Formula	Symmetry	Theory	Remark	Alloy formation enthalpy from the P4/mmm parent compounds TaRu3Si2 and TaPd3Si2 [meV atom⁻¹]
tetragonal RuPd5Ta2Si4	I4/mmm, tetragonal	HISS	doubtful: the cell and its end members may not have kept one structure	52.58